Within PBE, a (010) slab of InGa2AlP4 (Cm, No. 8) (9.9 Å thick) is found to have a conduction band minimum below the vacuum level of 4.29 eV. Within r2SCAN, the (110) surface of TiCo (Pm-3m) (6.2 Å film) (remark: doubtful) is found to have an electronic density of states near the Fermi level (within about 0.2 eV) of 0.597 states/eV per atom, a DOS spin polarization near EF of -3.28 % and a maximum local spin moment of 1.185 μB. Within PBEsol, a (110) slab of Heusler Ni2MnSn (Fm-3m, No. 225) (4.2 Å thick) is found to have an electron work function of 4.44 eV. In4Ga4As7P (Pm) was studied in LDA (remark: doubtful: it includes the strain energy of another functional's geometry), where its InGaAs2–InGaP2 mixing energy (Amm2 endmembers as reference) equals 3.668 meV atom⁻¹. Within r²SCAN+rVV10, Bi substituting for Mg (next to 2 P and 2 Se) in Mg4P2Se (P4/mmm) (1 in 16) is found to have an electronic density of states near the Fermi level (within about 0.4 eV) of 0.286 states/eV per atom. Within r²SCAN0, orthorhombic CsPbBr3 is found to have a calculated Eg of 4.65 eV. Within EAM (force field), Pd3Ni (C2/c, No. 15) (remark: without LO-TO splitting) is found to have a maximum zone-center phonon frequency (no LO-TO splitting) of 234 1/cm. Within PBE+D3(BJ), Br incorporated on the Te sublattice (Br_Te) (site 1 of 4) in BiSbSeTe2 (Cm, No. 8) (on 1 of 12 sublattice sites) is found to have a unit-cell edge length a of 7.377 Å, a lattice constant b of 4.319 Å, a lattice constant c of 19.48 Å, an average distance from the dopant site to its 3 nearest neighbors of 3.068 Å and a relative change in mean atomic volume of 0.342 %. Within GFN1-xTB (tight binding), NbWS4 (R3m, No. 160) is found to have an electronic density of states near the Fermi level (within about 0.4 eV) of 0.493 states/eV per atom. Within PBE+D3(BJ), Sb substituting for Te in Mo2SSe2Te (P3m1) (under +1.5% of biaxial strain in the (0001) plane, 1 in 4) is found to have a unit-cell edge length a of 3.348 Å, a lattice constant c of 12.61 Å, an average distance from the dopant site to its 3 nearest neighbors of 2.779 Å and a relative change in mean atomic volume of -0.745 %. Within PBE, a neutral Ge vacancy (site 3 of 7) in Ge7Si (P3m1) (32-atom cell) (remark: doubtful) is found to have a net μ_spin per cell of 0.324 μB and a maximum local spin moment of 0.034 μB. A (110) slab of CsCl-type FeCo (9.9 Å thick) was studied in vdW-DF-cx, where its electron work function equals 5.01 eV. Within HSEsol, a neutral S-on-Se antisite in Mg2Zn3S4Se (R3m) (40-atom cell) is found to have a calculated widest band gap in the vicinity of the Fermi level of 3.019 eV and a calculated HOMO-LUMO gap of 3.019 eV. A neutral Al vacancy in In2AlN3 (Cmc21) (24-atom cell) was studied in AM05 (remark: doubtful: the moment doesn't fit the electron count, so bands are partly filled on this k-mesh), where its calculated HOMO-LUMO gap equals 0.000 eV. ordered W0.5Mo0.5Si2 (Cmmm, No. 65) was studied in WC, where its electronic density of states near the Fermi level (within about 0.2 eV) equals 0.085 states/eV per atom. Se incorporated on the S sublattice (Se_S) (site 2 of 2) in 4H-ZnS (on 1 of 16 sublattice sites) was studied in LDA, where its unit-cell edge length a equals 3.753 Å, its lattice constant c equals 12.30 Å, its average distance from the dopant site to its 4 nearest neighbors equals 2.378 Å and its relative change in mean atomic volume equals 1.016 %. Within PBE, a 2D form of Hf2Pt2Se3STe4 (remark: doubtful: the cells may differ in a second way, such as a distortion that only some of them made, so their differences needn't come from the stated change) is found to have a mixing enthalpy ΔH_mix with respect to HfPtS2Te2 and HfPtSe2Te2 in the same 2D structure of -1.673 meV atom⁻¹. A (110) slab of Mn2ZnAl (P4/mmm, No. 123) (3.8 Å thick) was studied in PBEsol, where its calculated Eg equals 0.00 eV. Within PBEsol, Ga3Al3NP5 (Cm) is found to have a calculated HOMO-LUMO gap of 0.033 eV. Within MACE-MPA-0 (machine-learned potential), ordered PbS0.5Te0.5 (P3m1, No. 156) is found to have a formation energy of -0.43 eV per atom. Within AM05, a (001) slab of SrSi2 (P4132, No. 213) (4.9 Å thick) is found to have an electron work function of 2.90 eV. Within MACE-MPA-0 (machine-learned potential), the (010) surface of RhCo4 (Immm) (5.2 Å film) is found to have a specific surface energy of 2.44 J/m². Hf substituting for Ti in ZrTiTe4 (P2/m) (1 in 4) was studied in PBE, where its electronic density of states near the Fermi level (within about 0.4 eV) equals 0.405 states/eV per atom. Within HSE06@PBE, N incorporated on the O sublattice (N_O) (site 4 of 4) in Na2HPO4 (P21, No. 4) (on 1 of 16 sublattice sites) is found to have a calculated widest band gap in the vicinity of the Fermi level of 2.781 eV, a calculated HOMO-LUMO gap of 2.601 eV, a net μ_spin per cell of 1 μB and a maximum local spin moment of 0.274 μB. InGaAl2N4 (Pm) was studied in r2SCAN, where its unit-cell edge length a equals 5.259 Å, its lattice constant b equals 3.220 Å and its lattice constant c equals 5.615 Å. A neutral missing In atom (V_In) in chalcopyrite LiInTe2 (simulation box of 32 atoms) was studied in PBE (remark: doubtful: the moment doesn't fit the electron count, so bands are partly filled on this k-mesh), where its net μ_spin per cell equals 0.760 μB and its maximum local spin moment equals 0.091 μB. A (11-20) slab of ordered TiSe0.5S0.5 (P-6m2, No. 187) (8.2 Å thick) was studied in r2SCAN, where its electron work function equals 3.80 eV. Within r²SCAN+D3(BJ), a (111) slab of face-centered cubic Au (21.2 Å thick) (remark: doubtful: it includes the strain energy of another functional's geometry) is found to have a specific surface energy of 1.21 J/m². Experimentally, Au (Fm-3m) has a mean surface energy of 1.4 J/m² (solid-vapor). The (110) surface of HfZrO4 (I41/a) (5.4 Å film) was studied in RPBE, where its ionisation energy equals 5.01 eV. Within PBEsol, Pb incorporated on the Mg sublattice (Pb_Mg) in MgGa3 (P63/mmc, No. 194) (on 1 of 6 sublattice sites) is found to have an electronic density of states near the Fermi level (within about 0.4 eV) of 0.434 states/eV per atom. Within LDA, Ge4SeS3 (Pm) (remark: doubtful: it includes the strain energy of another functional's geometry) is found to have a GeSe–GeS mixing energy (Pnma endmembers as reference) of 5.590 meV atom⁻¹. P incorporated on the Te sublattice (P_Te) in WMoS2Te2 (P-6m2, No. 187) (on 1 of 8 sublattice sites) was studied in PBE (remark: doubtful: it includes the strain energy of another functional's geometry), where its ΔE_sub equals 0.07 eV.